DFT results

gas-phase reaction [CdEt2]2 → 2 CdEt2; r2SCAN-D4//PBE0-D3(BJ) (remark: not checked against measurements; the dimer is a loose pair); enthalpy change of dissociation at 298 K 34.2 kJ/mol
the gas-phase reaction [B(OMe)3]2 → 2 B(OMe)3; r2SCAN-D4//PBE0-D3(BJ) (remark: not checked against measurements; the dimer is a loose pair); enthalpy change of dissociation at 298 K 23.3 kJ/mol
gas-phase reaction [Y(OiPr)3]2 → 2 Y(OiPr)3; ωB97M(2)//PBE0-D3(BJ) (remark: not checked against measurements); enthalpy change of dissociation at 298 K 288.1 kJ/mol
gas-phase reaction [Al(OEt)3]2 → 2 Al(OEt)3; ωB97M(2)//PBE0-D3(BJ) (remark: not checked against measurements); enthalpy change of dissociation at 298 K 274.3 kJ/mol
the gas-phase reaction [In(SiH3)3]2 → 2 In(SiH3)3; r2SCAN-D4//PBE0-D3(BJ) (remark: not checked against measurements); enthalpy change of dissociation at 298 K 81.0 kJ/mol
gas-phase reaction [CaCl2]2 → 2 CaCl2; r2SCAN-D4//PBE0-D3(BJ) (remark: not checked against measurements); enthalpy change of dissociation at 298 K 220.9 kJ/mol
the gas-phase reaction Mo2O4F4 → 2 MoO2F2; ωB97M(2)//PBE0-D3(BJ) (remark: not checked against measurements); ΔHd at 298 K (dissociation) 24.6 kJ/mol
the gas-phase reaction [Ti(OMe)4]2 → 2 Ti(OMe)4; ωB97M(2)//PBE0-D3(BJ) (remark: not checked against measurements); enthalpy change of dissociation at 298 K 115.2 kJ/mol
the gas-phase reaction [Y(NEt2)3]2 → 2 Y(NEt2)3; r2SCAN-D4//PBE0-D3(BJ) (remark: not checked against measurements); enthalpy change of dissociation at 298 K 200.9 kJ/mol
gas-phase reaction [BHMe2]2 → 2 BHMe2; PBE0-D3(BJ) (remark: not checked against measurements); enthalpy change of dissociation at 298 K 115.9 kJ/mol; entropy of reaction at 298 K and 1 bar 205 J/(mol K)
gas-phase reaction [Ga(nPr)3]2 → 2 Ga(nPr)3; ωB97M(2)//PBE0-D3(BJ); enthalpy change of dissociation at 298 K 19.7 kJ/mol
the gas-phase reaction [GaCl2(OAc)]2 → 2 GaCl2(OAc); PBE0-D3(BJ) (remark: not checked against measurements); enthalpy change of dissociation at 298 K 105.8 kJ/mol; entropy of reaction at 298 K and 1 bar 220 J/(mol K)
gas-phase reaction [HfH4]2 → 2 HfH4; r2SCAN-D4//PBE0-D3(BJ) (remark: not checked against measurements); enthalpy change of dissociation at 298 K 169.2 kJ/mol
the gas-phase reaction Cu4I4 → 4 CuI; ωB97M-V//PBE0-D3(BJ) (remark: not checked against measurements); ΔHd at 298 K (dissociation) 672.3 kJ/mol
the gas-phase reaction [Ti(nPr)4]2 → 2 Ti(nPr)4; ωB97M-V//PBE0-D3(BJ) (remark: not checked against measurements; the dimer is a loose pair); enthalpy change of dissociation at 298 K 33.1 kJ/mol; Gibbs free energy change of the reaction at 298 K and 1 bar -28 kJ/mol; Gibbs free energy change of the reaction at 500 K and 1 bar -73 kJ/mol; Gibbs free energy change of the reaction at 700 K and 1 bar -118 kJ/mol
gas-phase reaction Nb2(CH3O)10 → 2 Nb(CH3O)5; ωB97M(2)//PBE0-D3(BJ) (remark: not checked against measurements); ΔHd at 298 K (dissociation) 152.3 kJ/mol